compound; system; theory; remark; result
an adlayer of N(CH3)2 on Al-terminated Ni2Al3(10-11); 1.21 nm² cell; r2SCAN+rVV10//rev-vdW-DF2; not checked against measurements; mean formation energy per adsorbate (5.8 per nm², against CH4(g), NH3(g) and H2(g)) 1.36 eV
an adlayer of atomic F on Al-terminated NiAl(100); 1.0 nm² cell; r2SCAN+rVV10//rev-vdW-DF2; not checked against measurements; mean formation energy per adsorbate (16.1 per nm², against F2(g)) -4.81 eV
adlayer of acac on Al/Cu-terminated θ-CuAl2(101); 1.88 nm² cell, acac: acetylacetonate; r2SCAN+rVV10//rev-vdW-DF2; not checked against measurements; "mean formation energy per adsorbate (0.5 per nm², against CH4(g), H2O(g) and H2(g)) 3.88 eV; mean formation energy per adsorbate (1.1 per nm², against CH4(g), H2O(g) and H2(g)) 3.92 eV; mean formation energy per adsorbate (1.6 per nm², against CH4(g), H2O(g) and H2(g)) 3.97 eV; mean formation energy per adsorbate (2.1 per nm², against CH4(g), H2O(g) and H2(g)) 4.03 eV; mean formation energy per adsorbate (3.2 per nm², against CH4(g), H2O(g) and H2(g)) 4.19 eV"